Simulation summary

- amorphous SiO$_2$ with 4.1 OH/nm², band of the bend of OH bonded to Si (one mode per cell) at the reacting site after the step O-H* + SiMe3Cl → O-SiMe2Cl* + CH4, cell area 1.5 nm²: GGA-PBEsol (remark: such values missed their lab check in r2SCAN+rVV10; one small patch, and a learned potential made the glass; the product may have lower forms) band position (harmonic approximation) 970 cm-1